DFT results

Formula, Symmetry, System, Method, Result, experiment
(100) orthorhombic InCuS2 surface, Pnma, 12.8 Å thick, BLYP, electron affinity 4.50 eV, "InCuS2 (chalcopyrite, I-42d): electron affinity 4.04 eV"
tetragonal HgAgPS4, I-4, -, DFT-PBEsol, mean electron effective mass 0.24 electron masses, -